DFT results

1. ordered Ge0.5Sn0.5TiO4 in R3m: rigid-ion Morse (force field) (remark: doubtful: the cell and its end members may not have kept one structure) excess enthalpy over a mechanical mixture of R3m GeTi3O8 and R3m GeSn3O8 10.34 meV per atom
2. GeTiSn2O8 in R3m: MACE-MPA-0 (machine-learned potential) (remark: doubtful: the cell and its end members may not have kept one structure) excess enthalpy over a mechanical mixture of R3m GeTi3O8 and R3m GeSn3O8 -23.39 meV per atom